Computed values

PBE predicts that In4AlAs5 (Cm) has an average volume per atom of 28 Å³ per atom. PET-OMat-S+D3(BJ) (machine-learned potential) predicts that the V(Ga)⁰ defect in cubic Al3 Ga1 N4 (P-43m) (32-atom cell, from the pure elements) has a defect formation energy of 7.9 eV. PBEsol gives the Sn(Sb) defect in marcasite-type RuSb2 (1 in 16) a computed highest occupied to lowest unoccupied eigenvalue gap of 0.000 eV. PBEsol predicts that the (010) face of orthorhombic Cd2 Mg1 Te5 Zn2 (Imm2) (4.5 Å film) has a CBM depth below vacuum of 3.4 eV. PBEsol predicts that the (010) face of orthorhombic Ge1 Si1 W1 (Pmmn) (8.0 Å film) has a surface energy γ of 2.2 J/m2. PBEsol predicts that cubic Al1 B3 P4 (P-43m) has a bulk elastic modulus of 136 GPa. PBEsol predicts that the Se(P) defect (site 2 of 2) in TiP-type HfP (1 in 16) has a density of states within about 0.4 eV of the Fermi energy of 0.297 states/eV per atom. PBEsol predicts that Sn substituting for Al (site 2 of 3) in GaAlN2 (Cm) (16.7% Sn) has an a of 11.76 Å, a b of 3.192 Å, a cell parameter along the c axis of 7.584 Å, a mean dopant–neighbour distance over the 4 closest atoms of 2.116 Å and a lattice volume change on a per-atom basis of 4.688 %.